* Hg<sub>2</sub>Zn<sub>2</sub>SeTe<sub>3</sub> [Pm], Cl incorporated on the Se sublattice (site 1 of 2), 1/4 substitution: HSE06 (remark: doubtful) computed widest gap near the Fermi level 0.529 eV
* K2NiF4-type Ca<sub>2</sub>SiO<sub>4</sub>, Ni incorporated on the Ca sublattice, 25% Ni doping: r2SCAN+rVV10 computed widest gap near the Fermi level 1.877 eV, computed gap between filled and empty levels 1.877 eV